Simulation summary

formula & space group & system & theory & remark & lattice thermal conductivity along the c axis at 300 K (BTE, MLIP) [W/m-K] \\
\hline
Dy2MnTcO6 & P21/c & temperature: 300 & Boltzmann equation in PET-OMat, on a structure that the potential relaxed and DFT didn't & without scattering by spins & 2.10 \\
AuAsO4 & C2/c & temperature: 300 & Boltzmann equation in PET-MAD, on a structure that the potential relaxed and DFT didn't & - & 7.54 \\